First-principles data

[Ga(C6H4NO2)(H2O)4]²⁺ in aqueous solution, octahedral, singlet, ligand bound by 1 carboxyl O and 1 ring N; ligand, in any protonation state: picolinate / B3LYP-D4/C-PCM with 12 explicit outer waters / average Ga–O(carboxyl) bond length: 1.970 Å / Ga–N(ligand ring) bond length (mean): 2.057 Å / mean Ga–O(aqua) distance: 2.013 Å / count of donated hydrogen bonds to outer-sphere water: 8 / number of H-bonds accepted from outer-shell waters: 2